[r2SCAN+rVV10] Ba2PoMnO6(110) surface (space group Fm-3m), 5.8 Å slab (remark: not the ground state): maximum spin magnetic moment on a single atom = 2.391 μB
[EAM (force field)] PtAu8 (space group I4/mmm) (remark: without LO-TO splitting): highest optical phonon frequency at Γ = 114 1/cm
[GGA-PBEsol] Co2NiPd5 (space group P2/m): density of states within about 0.4 eV of the Fermi energy = 1.256 states/eV per atom, spin polarization near the Fermi level = -55.05 %, maximum spin magnetic moment on a single atom = 1.962 μB, ΔE_mix vs. R-3m CoNi3 and R-3m CoPd3 = 33.30 meV atom⁻¹
[r²SCAN] Zn3Cu2Au4(010) surface (space group C2/m), 7.6 Å slab: mean nearest-neighbour distance = 2.600 angstrom, film thickness measured between the outermost atomic centers = 5.792 angstrom, minimum interatomic distance = 2.549 angstrom
[r²SCAN] ZnPdLa (space group Pnma): density of states within about 0.4 eV of the Fermi energy = 0.640 states/eV per atom
[HISS] LiVTiSe4 (space group Cm), (010) surface, 6.9 Å film: maximum spin magnetic moment on a single atom = 1.927 μB
[GGA-PBEsol] Si6CGe5 (space group Pm), neutral C self-interstitial (C_i), 24-atom simulation cell (remark: doubtful: the average over energy may be far from the value at the Fermi level itself, and can even change the other way): density of states within about 0.4 eV of the Fermi energy = 0.116 states/eV per atom
[MACE-MPA-0 (machine-learned potential)] Sc6Ir5 (space group Immm): mean atomic volume = 18.1 Å^3/atom
[HISS] Cr6ScGe6(10-11) surface (space group P6/mmm), 3.8 Å slab: calculated E_gap = 0.00 eV
[GGA-PBEsol] Zn3Cu2Au3(10-10) surface (space group P-62m), 6.0 Å slab: E_vac − EF = 4.64 eV
[r²SCAN] Al5Ni2Ti(100) surface (space group I4/mmm), 9.8 Å slab: surface energy σ = 1.91 J m-2
[PET-OMat-S (machine-learned potential)] Hf5Zr2N2 (space group C2/m): GH = 62.22 GPa, modulus of elasticity (Hill average) = 161.0 GPa, ν (Hill average) = 0.293, longitudinal wave speed cL in a polycrystal = 4.371 km s⁻¹, polycrystalline shear wave velocity = 2.363 km s⁻¹, Debye temperature from elastic constants = 298.2 K
[r²SCAN] AuPt3(110) surface (space group P4/mmm), 7.9 Å slab: E_vac − EF = 5.61 eV
[optPBE-vdW] Nb2TiSnS8 (space group Cm) (remark: doubtful: it includes the strain energy of another functional's geometry): formation energy = -1.05 eV per atom
[HSE12s+SOC] HfZr2 (space group P6/mmm), (10-10) surface, 8.6 Å film: density of states within about 0.2 eV of the Fermi energy = 0.971 states/eV per atom
[HISS] PtHf3S8, neutral missing S atom (v_S) (site 2 of 4) in a sheet, 36-atom simulation cell: electron affinity = 4.67 eV
[r²SCAN] FrBrCl3 (space group P1), neutral missing Cl atom (v_Cl) (site 1 of 6), 30-atom simulation cell: mean outward displacement of first-shell atoms from the defect site = -0.381 angstrom, largest displacement of a host atom = 0.478 angstrom
[r2SCAN-L] Sn2BiSbSeS4 (space group Cm) (remark: doubtful: it includes the strain energy of another functional's geometry): formation energy = -0.36 eV per atom
[HSE06+D3(BJ)] α-lead(II) oxide, Ag substituting for Pb (Ag_Pb), with 12.5% silver (remark: doubtful): calculated largest gap near EF = 1.487 eV; vs experimental value: undoped PbO (tetragonal, P4/nmm): band gap = 1.9 eV (indirect)
[rVV10] PtSn2TiSe8 (space group P1), neutral Se self-interstitial (Se_i), 24-atom simulation cell: density of states within about 0.4 eV of the Fermi energy = 0.311 states/eV per atom
[r2SCAN+rVV10] RhMnTiHf(110) surface (space group P4mm), 4.4 Å slab (remark: doubtful): surface energy σ = 2.20 J m-2
[r²SCAN] Ni4Co(110) surface (space group I4/m), 3.9 Å slab: E_vac − EF = 4.24 eV
[MS0] Nb2IrAl3 (space group P63/mmc), (10-10) surface, 4.5 Å film (remark: doubtful: it includes the strain energy of another functional's geometry): surface energy σ = 2.08 J m-2
[HSE] K2IrBr6 (space group C2/m) (remark: doubtful): calculated E_gap = 0.78 eV
[GGA-PBEsol] gallium fluoride, (10-10)-oriented film, about 7 Å thick, with bromine in place of the outermost fluorine: calculated E_gap = 3.54 eV
[GGA-PBEsol] Fe8N, (101)-oriented film, about 8 Å thick, with manganese in place of the outermost iron (remark: doubtful: the result may have an error that comes from the set-up or the analysis): maximum spin magnetic moment on a single atom = 2.804 μB
[SOGGA] Ni5Pu (space group P6/mmm), Co substituting for Ni (Co_Ni) (6-fold site), 1 in every 30 substituted (remark: doubtful): density of states within about 0.4 eV of the Fermi energy = 1.895 states/eV per atom, spin polarization near the Fermi level = 71.18 %, cell spin magnetic moment = 17.11 μB, maximum spin magnetic moment on a single atom = 4.784 μB
[r²SCAN] AlN (space group Fm-3m), Ag substituting for Al, 1 in 27: cell spin magnetic moment = 2 μB, maximum spin magnetic moment on a single atom = 0.662 μB
[GGA-PBEsol] ScInGaN3 (space group C2/m), Cd substituting for Ga (site 1 of 2), 1 in 4: substitutional energy = 2.65 eV
[HLE16] FeLaBa2O6 (space group Fm-3m) (remark: not the ground state; doubtful): electron effective mass = 0.41 mₑ
[r²SCAN] SrHOI(110) surface (space group Pnma), 9.2 Å slab: electron affinity = 1.96 eV
[GGA-PBEsol] AlZnAsSe (space group R3m): K0 = 68 GPa